Computed values

Calculations on ordered Hf<sub>0.75</sub>Zr<sub>0.25</sub>S<sub>2</sub> in P-4m2 (at 12 GPa) with GGA-PBE yield a length of lattice vector a of 4.261 Å, a c lattice constant of 12.28 Å, a density ρ of 6.578 g cm⁻³, an average nearest-neighbor distance of 2.489 Å and an avg. NN distance at the S site (10 neighbors) of 2.889 Å.
With r²SCAN, we obtain for stannite ZnCu<sub>2</sub>GeTe<sub>4</sub> an average volume per atom of 27 A^3/atom.
Calculations on an ultrathin sheet of antimony tritelluride (Sb<sub>2</sub>Te<sub>3</sub>) with HSEsol yield a theoretical direct gap E<sub>g</sub>,dir of 1.170 eV.
Calculations on FePb<sub>2</sub>AsO<sub>6</sub> in Fm-3m (at 5 GPa) with GGA-PBEsol yield an average volume per atom of 11 A^3/atom.
Calculations on ordered Hf<sub>0.25</sub>Ti<sub>0.75</sub>O<sub>2</sub> in Cm with r2SCAN+rVV10 (remark: doubtful) yield an electron band mass of 2.57 mₑ.
With LDA, we obtain for GeSi2 in Imm2 (-0.8% biaxial strain in the (001) plane) a ΔE vs. the undeformed cell of 1.387 meV atom⁻¹ and a mean in-plane stress (negative in compression) of -1.388 GPa.
With B3LYP+D3(BJ)-ATM, we obtain for Y<sub>2</sub>La<sub>4</sub>O<sub>9</sub> in R3 (+1% biaxial strain in the (0001) plane) a theoretical VBM–CBM gap of 5.8 eV.
Calculations on paraelectric hexagonal GaYO<sub>3</sub> with GGA-PBE yield an enthalpy of formation of -2.7 eV atom⁻¹.